- ordered KTe₀.₅S₁.₅ (space group Pnma): r2SCAN+rVV10 net magnetic moment 0.00 μB/atom
- PdP2 (space group C2/c): derived from HSE06, and from the study of doping limits (r2SCAN, against HSE06's band edges) span between the two doping limits 3.20 eV
- Gd₃Ga₅O₁₂ garnet, Clᵢ: r²SCAN change of the cell's net moment with one Cl atom added 1 μB
- T′-La2PdO4 (space group I4/mmm): r2SCAN+rVV10 calculated band gap 0.00 eV